Calculated properties

When an isolated Mg adatom at the B-type step (triangular microfacet) on Pt(111) is calculated with r2SCAN+rVV10 (remark: the slab's magnetism may be an artefact), the energy at the step's foot relative to the terrace is -0.688 eV. When a stepped Ag(100) surface with a single Pt adatom at a close-packed step is calculated with RPBE (remark: the adatom is metastable, as it's lower once it enters or rearranges the surface), the energy at the step's foot relative to the terrace is -0.262 eV.